ωB97X-D3(BJ) predicts that gas-phase ligand exchange between TaH3Br2 and BH3 to form TaH4Br and BH2Br has a newly formed Ta–H bond distance in product 1 of 1.76 Å, a Mayer bond index for the Ta-H bond formed in the first product of 0.97, a q_Hirshfeld(Ta) in product 1 of 0.56 e, a newly formed B–Br bond distance in product 2 of 1.89 Å, a BO_Mayer(B–Br) of the new bond in product 2 of 1.34 and a Hirshfeld partial charge q(B) in the second product of 0.15 e.